Simulation summary

Calculations on BP (space group P6̄m2) with rev-vdW-DF2 yield a frequency of the lowest Γ-point optical mode (negative values denote imaginary frequencies) of 41.20 1/cm.
Calculations on a 2D slab of TaS₂ (biaxial in-plane strain ε = +3%) with LDA yield a frequency of the lowest Γ-point optical mode (negative values denote imaginary frequencies) of 209.9 1/cm.
Calculations on WNi₂Al (space group Fm3̄m) (constrained to the TiNi₂Al lattice) with PET-OMat-S (machine-learned potential) yield a frequency of the lowest Γ-point optical mode (negative values denote imaginary frequencies) of 143.5 1/cm.
With PBEsol, we obtain for wurtzite BeTe (uniaxially strained by +1.5% along [112̄0]) a frequency of the lowest Γ-point optical mode (negative values denote imaginary frequencies) of 65.09 1/cm and an average ε_∞ of 7.475. In the lab, unstrained BeTe (zinc blende, F-43m) shows an electronic permittivity of 7 (298 K, infrared reflection).
Calculations on tetragonal perovskite BaTiO₃ with PET-OMAD-S (machine-learned potential) yield a frequency of the lowest Γ-point optical mode (negative values denote imaginary frequencies) of -118.5 1/cm.
Calculations on Ru₄Ge₃Sn (space group R3) with PET-MAD-S 1.6+D3(BJ) (machine-learned potential) yield a frequency of the lowest Γ-point optical mode (negative values denote imaginary frequencies) of 101.7 1/cm.
With rVV10, we obtain for 2H-WTe₂ (space group P6₃/mmc) a frequency of the lowest Γ-point optical mode (negative values denote imaginary frequencies) of 20.94 1/cm.
With PET-OMAD-S (machine-learned potential), we obtain for AuLi4 (space group R-3m) a frequency of the lowest Γ-point optical mode (negative values denote imaginary frequencies) of 39.19 1/cm.
With PET-OMat-S (machine-learned potential), we obtain for FePdPtNi (space group Pmmm) a frequency of the lowest Γ-point optical mode (negative values denote imaginary frequencies) of 114.1 1/cm.
Calculations on SbSe₃ (space group P4/mmm) ([001]–[100] shear strain: +5.4%) with PET-OMat-S (machine-learned potential) yield a frequency of the lowest Γ-point optical mode (negative values denote imaginary frequencies) of 38.35 1/cm.
With r2SCAN, we obtain for 2H-SiC (space group P63mc) a frequency of the lowest Γ-point optical mode (negative values denote imaginary frequencies) of 270.8 1/cm.
Calculations on Ag₂CdTl (space group Pmm2) with PET-MAD-S 1.6 (machine-learned potential) yield a frequency of the lowest Γ-point optical mode (negative values denote imaginary frequencies) of 45.29 1/cm.
With LDA, we obtain for AgCdN (space group P6̄m2) a frequency of the lowest Γ-point optical mode (negative values denote imaginary frequencies) of 52.02 1/cm.
Calculations on wurtzite ZnSe (space group P6₃mc) ((101̄0)-plane biaxial strain: +2.4%, cell clamped out of plane) with PBEsol+D3 yield a frequency of the lowest Γ-point optical mode (negative values denote imaginary frequencies) of 47.44 1/cm.
With MACE-MPA-0 (machine-learned potential), we obtain for AgCrO₂ (space group R3̄m) (constrained to the NaCrO₂ lattice) a frequency of the lowest Γ-point optical mode (negative values denote imaginary frequencies) of -30.33 1/cm.
With PBEsol+D3, we obtain for Al₃P₂As (space group P3m1) a frequency of the lowest Γ-point optical mode (negative values denote imaginary frequencies) of 72.44 1/cm.
With PBEsol, we obtain for CuWO₃ (space group Pm3̄m) a frequency of the lowest Γ-point optical mode (negative values denote imaginary frequencies) of -78.31 1/cm.
With PET-OMAD-S (machine-learned potential), we obtain for WMo3 (space group Cmmm) a frequency of the lowest Γ-point optical mode (negative values denote imaginary frequencies) of 102.5 1/cm.
With GFN1-xTB (tight binding), we obtain for W2MoVS8 (space group Pmm2) a frequency of the lowest Γ-point optical mode (negative values denote imaginary frequencies) of 19.26 1/cm.
With MACE-MPA-0 (machine-learned potential), we obtain for ZnCdSn2O6 (space group R3) a frequency of the lowest Γ-point optical mode (negative values denote imaginary frequencies) of 101.1 1/cm.
Calculations on hcp Pd (space group P6₃/mmc) with EAM (force field) yield a frequency of the lowest Γ-point optical mode (negative values denote imaginary frequencies) of 80.28 1/cm.
With LDA, we obtain for alpha-Ta2C (space group P-3m1) (+2.4% biaxial strain in the (0001) plane, other dimensions held) a frequency of the lowest Γ-point optical mode (negative values denote imaginary frequencies) of 121.4 1/cm.
With PBE, we obtain for alpha-NiS (space group P63/mmc) (+2.4% biaxial strain in the (0001) plane) a frequency of the lowest Γ-point optical mode (negative values denote imaginary frequencies) of 45.05 1/cm.
Calculations on WVO₄ (space group P4̄2₁m) with MACE-MPA-0 (machine-learned potential) (remark: doubtful: it relaxed to a cell whose proportions differ from the given one's by over 8%) yield a frequency of the lowest Γ-point optical mode (negative values denote imaginary frequencies) of 129.4 1/cm.